{"compound": "monoclinic HgAu2GeS3Se", "space_group": "Cm, no. 8", "method": "r2SCAN", "remark": "doubtful", "average electron effective mass [m0]": 0.43}
{"compound": "rhombohedral Bi2Li4Ba", "space_group": "R-3m, no. 166", "method": "r2SCAN", "average electron effective mass [m0]": 0.39}